Simulation summary

Q: What does r²SCAN give for CsK2Br3 (space group Immm) (at 2 GPa)?
A: The longest distance from Br to its first shell of neighbours is 3.477 Å and the change in volume is -10.31 %.

Task: estimate the r²SCAN result for monoclinic Ba2N2Br (space group C2/c, no. 15) (-1.6% strain applied along the [100] axis).
Answer: longest distance from Br to its first shell of neighbours 3.430 Å and mean transverse strain 0.568 %

Task: estimate the r²SCAN result for orthorhombic RbLiBr2 (space group Immm, no. 71) (+0.75% strain applied along the [100] axis).
Answer: longest distance from Br to its first shell of neighbours 2.580 Å and mean transverse strain -0.198 %

Task: estimate the r²SCAN+rVV10 result for monoclinic GeClBr (space group C2/m, no. 12) (at 2 GPa).
Answer: longest distance from Br to its first shell of neighbours 3.179 Å and change in volume -10.51 %